First-principles data

compound & symmetry & case & method & remark & electron affinity χ [eV] \\
\hline
MgPbSnSe3(11-20) surface & P3m1 & 4.1 Å thick & mTASK & - & 1.90 \\
Rb2LiIrH6(11-20) surface & P-3m1 & 11.8 Å thick & HSEsol+SOC & - & 1.46 \\
Pb3SnS4(010) surface & P21/m & 6.2 Å thick & HSEsol & - & 3.66 \\
Na4AgCl5 & R-3m & (11-20) surface, 7.9 Å film & BLYP & - & 2.02 \\
monoclinic AlNbO4(110) surface & - & 10.7 Å thick & SCAN & - & 3.50 \\
trigonal K2SiH6(11-20) surface & - & 5.3 Å thick & LDA & - & 2.04 \\
SnPtS2Te2(110) surface & Imm2 & 10.8 Å thick & WC & - & 4.89 \\
KCuSe(11-20) surface & P63/mmc & 4.1 Å thick & HSE06 & - & 1.56 \\
Hf2PtS3Se3 & - & neutral V_{S} (site 2 of 3) in a sheet, 27 atoms per supercell & r2SCAN & - & 5.57 \\
BaBiBO4 & C2/m & (001) surface, 12.8 Å film & r2SCAN & - & 1.55 \\
InAlS3 & Cmc21 & sheet, 3 layers & rVV10 & - & 5.19 \\
FrAuSe(100) surface & Cmcm & 10.9 Å thick & HSE06 & - & 2.17 \\
KLiO(010) surface & Cmce & 9.5 Å thick & GAM & - & 2.38 \\
YSI & - & Se substituting for S in a sheet, 1 in 12 & PBEsol & - & 3.89 \\
In3BiSe(010) surface & P21/m & 8.9 Å thick & HISS+SOC & - & 4.03 \\
clinopyroxene MnGeO3(001) surface & - & 5.2 Å thick & HSE06 & not the ground state & 3.24 \\
CsAuC2 & P4/mmm & (110) surface, 16.7 Å film & TASK & - & 1.58 \\
MgPbSe2(11-20) surface & R3m & 10.0 Å thick & PBEsol & - & 3.36 \\
RbInPo(001) surface & Cmcm & 8.3 Å thick & MS0 & - & 2.78 \\
MgCd2Te3 & Cc & (010) surface, 13.7 Å film & HSE06 & - & 3.53 \\
MgCd2STe2(11-20) surface & P3m1 & 4.4 Å thick & HSEsol & - & 3.25 \\
ordered NaCl0.8Br0.2(010) surface & C2/m & 8.0 Å thick & PBEsol & - & 2.04 \\
MnGa2O4 & C2/m & (010) surface, 6.0 Å film & HISS & not the ground state & 2.98 \\
Rb2CaBr4(100) surface & C2/m & 12.2 Å thick & PBEsol & - & 1.69 \\
InGeO3(10-10) surface & P-31m & 18.5 Å thick & HSE06 & - & 3.66 \\
InSiO3(11-20) surface & P-31m & 4.8 Å thick & LDA & - & 5.05 \\
K2CdSnS4(001) surface & I-42m & 16.8 Å thick & HSE06 & - & 5.24 \\
pyroxene SrCoGe2O6(001) surface & - & 10.5 Å thick & HSE06 & - & 2.49 \\
Cs3AuO(10-10) surface & P63/mmc & 6.7 Å thick & HSE06 & - & 1.18 \\
anatase-type TaNO(100) surface & - & 7.8 Å thick & PBEsol & - & 4.50 \\
ordered WS1.5Se0.5 & Cm & 2D sheet, 2 monolayers & rev-vdW-DF2 & doubtful & 4.60 \\
SrHOI(110) surface & Pnma & 9.2 Å thick & HSE06 & - & 2.02 \\